DFT results

Q: What does ωB97M-V/C-PCM//B3LYP-D4 give for the breaking of the silicon-silicon bond in SiF3-Si(OH)3 (a molecular model of silicon) by the F⁻ ion in water (3 further explicit waters, etchant at 1 mol/L, associative path) (remark: this method missed its lab check)?
A: The Gibbs free energy barrier at 25 °C (largest rise from the reactants or any preceding minimum) is 90.4 kJ mol⁻¹ and the log10 of the pseudo-first-order Eyring rate constant per bond in s⁻¹ at 25 °C and 1 mol/L etchant is -3.0.